Compound, Symmetry, System, Method, Result
disodium cyanamide, C2/m, -, DFT (r2SCAN), atomic volume 12.7 Å^3/atom
beryllium molybdate, I-4, -, hybrid DFT (HSE06), calculated band-gap energy 5.55 eV
MgAl2SnN4, I-42m, -, DFT (r2SCAN), net spin moment 0.00 Bohr magnetons per atom
TaMo2O6, P42/mnm, -, DFT (r2SCAN), volumetric mass density 7.50 g/cc; ΔE vs. competing phases 56 meV per atom; E_coh 6.41 eV atom⁻¹
Ta4GaC3, P63/mmc, (0001) surface, DFT (r2SCAN), surface energy 2.39 J/m2
Eu3HgO, Pm-3m, -, DFT (r2SCAN), highest magnetic moment on any atom 6.74 Bohr magnetons; magnetization 2.09 T; magnitude of the spin polarisation P at the Fermi energy 55 %; min(E_non-FM) − E_FM 26 meV per magnetic atom
(110) Fe5AlSi4 surface, P4/mmm, ISPIN = 1, DFT (r2SCAN), surface energy 2.30 J/m2
ZrP2Se6, R3, -, DFT (r2SCAN), shear modulus 8 GPa; modulus of elasticity in tension 21 GPa
D022-MgAl3, I4/mmm, -, DFT (PBEsol), bulk modulus B_0 69 GPa
(010) ordered MgTe0.75Se0.25 surface, Pmn21, -, DFT (r2SCAN), surface energy 0.37 J/m2
(010) LiLaNi surface, Pnma, ISPIN = 1, DFT (r2SCAN), surface energy 0.67 J/m2
orthorhombic BaCl2, Pnma, (010) surface, DFT (r2SCAN), surface energy 0.33 J/m2